rhombohedral aluminium sulfide (Al2S3) (R-3c) by r2SCAN+rVV10 → density 2.92 g/cm³, energy above competing phases 27 meV/atom, cohesive energy 4.57 eV/atom [expt.: density 2.36 g/cm³ (γ); Al2S3 (P61): cohesive energy 4.59 eV per atom (heats of formation)]
HgC4N2H14Br4 (P21/c) by r2SCAN+D4 → density 3.33 g/cm³, energy above competing phases 46 meV/atom
cubic rubidium tantalate by r2SCAN meta-GGA → density 7.96 g/cm³, energy above competing phases 24 meV/atom, cohesive energy 6.28 eV/atom
CuTi2S4 (R-3m) by r2SCAN meta-GGA → density 3.87 g/cm³, energy above competing phases 22 meV/atom, cohesive energy 4.92 eV/atom, states at Fermi level 0.41 per eV per atom
tetragonal AlSmCaO4 (I4mm) by HSE06 hybrid DFT → density 5.83 g/cm³, energy above competing phases 6 meV/atom
tetragonal InNb2 (I4/mmm) by r2SCAN meta-GGA → density 8.59 g/cm³, energy above competing phases 43 meV/atom, cohesive energy 5.14 eV/atom, states at Fermi level 0.68 per eV per atom
cubic Mg3AgO4 (Pm-3m) by r2SCAN meta-GGA → density 4.96 g/cm³, energy above competing phases 110 meV/atom, cohesive energy 4.58 eV/atom, states at Fermi level 0.12 per eV per atom
monoclinic Cu8HfMg3H (Cm) by r2SCAN meta-GGA → density 7.33 g/cm³, cohesive energy 3.58 eV/atom, states at Fermi level 0.316 per eV per atom
orthorhombic strontium thiogallate (SrGa2S4) (Fddd) by r2SCAN meta-GGA → density 3.55 g/cm³, energy above competing phases -51 meV/atom, cohesive energy 4.12 eV/atom
hexagonal In4Co2Sc3 (P-6) by r2SCAN meta-GGA → density 6.86 g/cm³, energy above competing phases 14 meV/atom, cohesive energy 3.86 eV/atom, states at Fermi level 0.42 per eV per atom
tetragonal GaV7 (I4/mmm), NM calculation by r2SCAN meta-GGA → density 6.59 g/cm³, cohesive energy 4.53 eV/atom, states at Fermi level 1.461 per eV per atom
Sc2SbP (R-3m) by r2SCAN meta-GGA → density 4.61 g/cm³, energy above competing phases 35 meV/atom, cohesive energy 4.87 eV/atom, states at Fermi level 0.18 per eV per atom